{"formula": "rhombohedral HgIn₄As₄Se", "sg": "R3m, no. 160", "xc": "HISS", "electron band mass [m_e]": 0.04}